Calculated properties

Crystal  Space group  System  Theory  Remark  Activation energy for net-transport (non-tracer) diffusion of whole formula units in the basal plane at 300 °C [eV]  lg(D_⊥c/(cm²/s)) for net, non-tracer transport of complete formula units, T = 100 °C  lg(D_⊥c/(cm²/s)) for net, non-tracer transport of complete formula units, T = 300 °C  lg(D_⊥c/(cm²/s)) for net, non-tracer transport of complete formula units, T = 400 °C  D_0,⟂c(formula unit), net transport, not tracer [cm²/s]  ΔV* of the net-transport diffusivity of whole formula units (not tracer), in the basal plane [atomic volumes]
WSi2  I4/mmm, No. 139  0.2 at% W above stoichiometry  r²SCAN + transition-state theory with r²SCAN vibrations  this method missed its lab check on diffusion in compounds; uses lower magnetic states in which it wasn't relaxed; may not be converged with the cell's size; a lower path may exist  1.26  -21.4  -15.4  -13.8  4e-05  0.32